{"compound": "In₂Sc₃Y₃N₈", "space_group": "Pm, no. 6", "system": "Hg dopant on an In site (site 1 of 2), sublattice concentration 1/4", "method": "DFT-PBEsol", "remark": "doubtful", "net spin magnetisation per cell [Bohr magnetons]": 0.497, "max. atomic spin moment ms [Bohr magnetons]": 0.056}